Calculated properties

formula; symmetry; method; volumetric mass density [g/cm^3]; mean distance to the closest neighbouring atom [Å]; unit-cell parameter a [Å]; lattice constant c [Å]; ⟨dNN⟩ (Ag site, 9-fold coordination) [Å]
Zr3NiAgCuAl3; P-6, hexagonal; r²SCAN; 6.345; 2.598; 6.630; 4.019; 2.804